DFT results

crystal, space group, case, theory, paramagnetic Curie temperature θp by total-energy mapping of magnetic orders [K]
hexagonal Mn3ScCr2O9, "P6_3cm, #185", transition: Curie, r2SCAN fit to orders, -585